First-principles data

ωB97M(2)//PBE0-D3(BJ) predicts that the gas-phase reaction TiCpH(OMe)2 → TiCp(OMe) + MeOH (remark: not checked against measurements) has a reaction enthalpy at 298 K of 241.2 kJ/mol.
PBEsol gives polar orthorhombic (Pca21) Hf0.5Zr0.5O2 with Mg on 6.25% of the cation sites and compensating vacancies on 3.12% of the O sites ((111) film at 0% biaxial strain, one quasi-random Hf15Zr15Mg2O62 cell) (remark: not checked against measurements) a lattice constant a of 5.224 Å, a lattice constant b of 5.046 Å and a lattice constant c of 5.058 Å.
r2SCAN predicts that a V_{C}-P_{C} pair in 4H-SiC (space group #186) (4H polytype, charge state +1, at the C site with 4 Si neighbors at 1.89 Å and the C site with 4 Si neighbors at 1.88–1.90 Å) has a Bader charge of Si (one atom 1.4 Å from the defect's centre) of 1.72 e, a Bader charge of Si (mean over 2 atoms 2.4 Å from the defect's centre, the lower in value of 2 sorts there) of 1.99 e, a Bader charge of Si (one atom 2.4 Å from the defect's centre, the higher in value of 2 sorts there) of 2.68 e, a Bader charge of C (mean over 2 atoms 2.7 Å from the defect's centre) of -2.72 e, a Bader charge of C (mean over 2 atoms 2.8 Å from the defect's centre) of -2.73 e and a Bader charge of Si (one atom 3.1 Å from the defect's centre) of 2.15 e.
r2SCAN ΔSCF gives an O atom (neighbours Ga at 1.81 Å (which has 4 O), Ga at 1.90 Å (6 O), In at 2.02 Å (5 O); 2.5 Å from the defect) at an O vacancy holding one H (charge +1; as H on metal; the missing O was bonded to 2 In and 2 Ga; nearest metals Ga at 1.8 Å, Ga at 2.2 Å, In at 2.3 Å, In at 2.7 Å and Ga at 3.5 Å) in amorphous In-Ga oxide (In:Ga = 1:2) (remark: not checked against measurements; a learned potential made the glass; includes a lasting rearrangement of the glass; without the cell's charged background, about 0.2 eV higher per unit of positive charge) a core-level O 1s binding-energy shift (relative to its element's mean in the defect-free film) of -0.07 eV.
a collision-limit estimate on ωB97M(2)//PBE0-D3(BJ) predicts that the gas-phase reaction Cu(nacnac)(CO) → Cu(nacnac) + CO (nacnac: N,N'-dimethyl-2,4-pentanediiminato) (remark: not checked against measurements) has a log10 of an upper bound on the high-pressure rate constant in s⁻¹ (200 °C) of 1.0, a log10 of an upper bound on the high-pressure rate constant in s⁻¹ (300 °C) of 4.0 and a log10 of an upper bound on the high-pressure rate constant in s⁻¹ (400 °C) of 6.0.
transition-state theory on HSE06-D3(BJ)//r2SCAN+rVV10 gives the reaction [C4H9S]* + MoO2Cl2 → Cl* + [C4H9S]MoO2Cl at a full inhibitor layer of butanethiol (bound by BuSH → C4H9S* + H*; 0.7 per nm²) on dried a-SiO2 substrate with strained Si exposed at the surface and free OH at 1.4 groups/nm² (surface cell area 1.45 nm², p = 10 Pa) (remark: not checked against measurements; one patch of a glass that a learned potential made; the slab has a lower form; with estimated vibrations) a log10 of the net rate per site in s⁻¹, ignoring competing reactions (250 °C) of -3.6, a log10 of the net rate per site in s⁻¹, ignoring competing reactions (400 °C) of -3.0 and a log10 of the net rate per site in s⁻¹, ignoring competing reactions (550 °C) of -2.6.
r2SCAN+rVV10//rev-vdW-DF2 gives CH3OH adsorbed on Ru(0001) precovered with 1.3 PhEt per nm² (1.59 nm² cell, PhEt: ethylbenzene) (remark: the same calculation in rev-vdW-DF2 missed its lab check on clean surfaces; the clean surface's cell may differ in width) a change in adsorption energy from the clean surface (positive if weaker) of 0.15 eV.
transition-state theory on HSE06-D3(BJ)//r2SCAN+rVV10 gives the reaction Si3H8(g) + H* → SiH3* + Si2H6(g) (exchange with a surface group; the molecule's Si atom gives one of its own H atoms to the leaving group, and takes the surface's) at a surface Ge atom next to Ge on Si(001) surface with a 2×1 surface unit cell and H termination (A = 2.36 nm² per surface cell) (remark: not checked against measurements) a log10 of the rate constant of crossing the barrier in s⁻¹ (from the adsorbed state, 800 °C) of 4.2 and a log10 of the rate constant of crossing the barrier in s⁻¹ (from the adsorbed state, 1000 °C) of 5.6.
r2SCAN+rVV10//rev-vdW-DF2 gives the reaction CH2NH2* → CH2NH* + H* on Si-terminated hexagonal MoSi2(10-11) (remark: not checked against measurements; the surface itself rearranges) a reaction energy (each species adsorbed separately) of -0.46 eV.
HSE06 ΔSCF on r2SCAN+rVV10 geometries gives a surface Hf atom (bonded to 6 O and H, and to C of the adsorbate; 1.8 Å below the adsorbate-free surface's top heavy atom) beside intact adsorbed AlMe2(OiPr) on hydroxylated monoclinic HfO2(-111), with 2.3 terminal OH and 2.3 bridging OH per nm² (coverage 0.76 per nm²) (remark: its lab check passed, but had no case like this; its calibration, in a metal, may not carry over; less sure for a transition metal in a compound) a core-level Hf 4f7/2 binding energy (from the vacuum level of the adsorbate-free surface, calibrated to one measured line) of 21.41 eV.
r2SCAN on r2SCAN+rVV10 geometries gives reacted HfCp2Cl2 (split into C10H9ClHf (on Mo), H (on Mo) and Cl (on Mo)) on bare Mo(110) surface (adsorbate coverage of 0.89 per nm²) (remark: other products may be lower) a work function with the adsorbate of 3.17 eV.
r2SCAN predicts that an Mo atom dissolved interstitially in amorphous Ga2O3 (charge state q = +3, electron chemical potential at midgap, average over the cells' most stable sites) (remark: not checked against measurements; a learned potential made the glass) has a solution energy (against bulk Mo) of -2.06 eV and a solution energy (against a free Mo atom) of -7.68 eV.
HSE06-D3//r2SCAN+rVV10 predicts that HNMe2 adsorbed on fluorinated anatase TiO2(101), with 5.2 terminal F and 5.2 bridging F per nm² (adsorbed without dissociation, 0.86/nm²) (remark: not checked against measurements) has an adsorption energy (negative if bound) of -0.75 eV.
HISS gives the point defect P_{N} in β-Si3N4 (at the N site with 3 Si neighbors (average distance 1.74 Å), spin moment 1 μB in the -1 charge state and 0 μB in the -2 charge state, with the -2 charge state in a metastable structure) (remark: one charge is never the lowest (negative U); such values missed their lab check) a relaxation energy (charge -1, from the geometry of charge -2) of 2.01 eV, a Huang Rhys factor (charge -1, from the geometry of charge -2) of 37, an effective phonon energy (charge -1, along the -1/-2 configuration coordinate) of 51 meV, a relaxation energy (charge -2, from the geometry of charge -1) of 1.51 eV, a Huang Rhys factor (charge -2, from the geometry of charge -1) of 26 and an effective phonon energy (charge -2, along the -1/-2 configuration coordinate) of 54 meV.
r2SCAN predicts that an O atom (neighbours Ga at 1.84 Å (which has 4 O), Ga at 1.89 Å (4 O), In at 2.23 Å (5 O); 2.31 Å from the defect) at interstitial H (charge -1; as H on metal; nearest metals Ga at 1.6 Å, In at 1.8 Å, Ga at 3.3 Å, In at 3.3 Å and In at 3.5 Å) in amorphous In-Ga oxide (In:Ga = 1:1) (remark: such values missed their lab check; a learned potential made the glass; usually not the lowest form at this charge; includes a lasting rearrangement of the glass) has a quadrupole coupling C_Q of ¹⁷O of 5.23 MHz and a field-gradient asymmetry η of 0.30.
PBE0-D3(BJ)//ωB97X-D3(BJ) gives the reaction Pt(CO)2(PF3)(g) → Pt(CO)2(g) + PF3(g) (remark: not checked against measurements) a bond dissociation energy at 0 K of 1.13 eV.
r2SCAN predicts that the H-decorated N dangling bond at an Si–N–Si site close to the Si2N2O-on-Si(001) interface (4.7 Å deep in a-Si2N2O, measured from interface 2) (remark: one site in one model; shallow levels aren't counted; a lower structure may be missing) has a stable charge across the gap of Si of 0.00 e.
r2SCAN+rVV10 predicts that a Cl atom (in CH3AlCl; bonded to Al; accepting an H bond from O) of the adsorbed product of the step O-H* + AlMe2Cl → O-AlMeCl* + CH4 on hydroxylated α-Al2O3(0001) surface with 15.3 bridging OH groups per nm² (adsorbate coverage of 0.73 per nm²) (remark: the product may have lower forms) has a bond length Cl-Al of 2.38 Å, a hydrogen-bond length from H to its acceptor (accepted from O) of 2.05 Å and a height above the adsorbate-free surface's top heavy atom of 2.6 Å.
rev-vdW-DF2//r2SCAN+rVV10 gives the etch step (*Si)2(*SiF)Si• + CF3I(g) → (*Si)2(*SiF)SiI + CF3(g) (the dangling bond taking I from CF3I) on F-terminated Si(100)-(2×1) (one F per dimer atom) (simulation cell of 1.18 nm²) (remark: not checked against measurements) a reaction energy (from the separated reactants to the separated products) of -0.48 eV, a reaction energy (from the separated reactants to the adsorbed products, before desorption) of -0.61 eV and a desorption energy of the gaseous product of 0.13 eV.
scalar-relativistic MP2 predicts that the Ga–Lu pair (neutral atoms, isolated) (lowest electronic state found, relative to the separated-atom limit) (remark: not checked against measurements) has an interaction energy (1.6 Å apart) of 12.64 eV, an interaction energy (2 Å apart) of 1.805 eV, an interaction energy (2.2 Å apart) of -0.243 eV and an interaction energy (2.4 Å apart) of -1.044 eV.
ωB97X-D3(BJ) gives gaseous GaCl(NH3)⁺ (doublet, cation of: amminechlorogallium) a Ga-Cl distance of 2.102 Å, a Ga-N distance of 2.081 Å and a Cl-Ga-N angle of 106 degrees.
r2SCAN gives Ru on Si's site in a stack of amorphous SiO2 between Ru(0001) electrodes with 1.1 more O per nm² (2.1 Å off the electrode's outermost plane at interface 1, site: 4 O, 10.5×10¹³ per cm²) (remark: one site in one model; includes another atom's leaving its site; only its sign was checked against measurements) a shift of the electron barrier (positive if the effective work function rises) of 0.74 eV.
RPBE predicts that W at the Σ5 (210)[001] symmetric tilt grain boundary of Ir (fcc) (segregant areal density 1.21 nm^-2) (remark: the same calculation in r2SCAN missed its lab check) has a segregation energy from its most stable site in bulk Ir (negative if bound) (most stable site) of -0.10 eV.
rev-vdW-DF2 gives a 5-layer stack of MoS2 in AbA BcB CbC BaB AcA stacking (stacking order: bottom → top, anions: uppercase) (remark: not checked against measurements) a valence band maximum relative to the vacuum above of -5.622 eV and a conduction band minimum relative to the vacuum above of -4.705 eV.
TASK gives an O vacancy near the interface of monoclinic HfO2(001) on amorphous SiO2 (distance to interface 1 = 0.7 Å, in m-HfO2) (remark: one site in one model; shallow levels aren't counted) a stable charge with the Fermi level at the VBM of monoclinic HfO2 of 2 e and a stable charge with the Fermi level at the CBM of monoclinic HfO2 of 0.00 e.
r2SCAN+rVV10 predicts that SiH2Cl2 adsorbate on a clean AlN(10-10) substrate (adsorbed without dissociation, 1.08/nm²) (remark: at best metastable, as a reacted form is lower in r2SCAN+rVV10) has a net Bader charge on the adsorbate of -0.07 e and a vacuum level shift on adsorption of -1.01 eV.
transition-state theory on rev-vdW-DF2//r2SCAN+rVV10 predicts that SiH3Cl adsorbed on bare Ge(100), with buckled dimers (p(2×2)) (1.28 nm² cell, gas at 10 Pa) (remark: this method missed its lab check on desorption) has a log10 of the equilibrium fractional coverage by the intact molecule, ignoring reactions (250 °C) of -7.9.
PBEsol gives β-Sr2GeN2 (relaxed using the r2SCAN functional, a the shortest axis and c the longest) (remark: its Fermi surface is small, so slight doping could change this greatly) a product ρλ of resistivity and mean free path (constant mean free path, along a) of 176 ×10⁻¹⁶ Ω m², a product ρλ of resistivity and mean free path (constant mean free path, along b) of 1320 ×10⁻¹⁶ Ω m², a product ρλ of resistivity and mean free path (constant mean free path, along c) of 328 ×10⁻¹⁶ Ω m² and a product ρλ of resistivity and mean free path (constant mean free path, from the conductivity's mean over directions) of 316 ×10⁻¹⁶ Ω m².
PBEsol predicts that Cu_5 on O-terminated TiN(111), O filling every site of the next N layer (most stable configuration found, no reaction with the surface) (remark: the same calculation in r2SCAN+rVV10 missed its lab check; an idealized termination) has a binding energy per atom against isolated adatoms (positive if bound) of 0.59 eV, an energy to detach one atom as an isolated adatom of 0.64 eV, an energy per atom relative to the bulk metal of 1.48 eV, a binding energy per atom against free atoms (positive if bound) of 2.60 eV and an energy to split into adsorbed clusters of 3 and 2 atoms of 1.81 eV.
B2GP-PLYP-D3(BJ)//ωB97X-D3(BJ) predicts that the gas-phase dissociative electron attachment e⁻ + ZrMeCl3 → ZrMeCl2 + Cl⁻ (remark: not checked against measurements) has a thermochemical threshold energy at 0 K of 1.66 eV.
LDA gives perovskite SrHfO3 with 2 substitutional Ta_Hf and 1 V_Sr in 8 formula units (most stable configuration found, fully relaxed, P1 symmetry, pseudocubic a ≤ b ≤ c) (remark: the same calculation in PBEsol on the r2SCAN+rVV10 structure missed its lab check) an optical permittivity along a of 4.57, an optical permittivity along b of 4.56 and an optical permittivity along c of 4.62.
ωB97M-V/SMD//B3LYP-D4 with no outer waters gives aqueous [Cd(C6H5O7)(H2O)5]⁻ (capped trigonal prismatic, singlet, ligand bound by 1 alcohol OH and 1 carboxyl O, protonated at coordinated alcohol O; ligand, in any protonation state: citrate) a Wiberg bond order from Cd to the ligand's carboxyl O of 0.12, a Wiberg bond order from Cd to the ligand's alcohol OH of 0.08, a lowest Wiberg bond order from Cd to water of 0.07 and a highest Wiberg bond order from Cd to water of 0.10.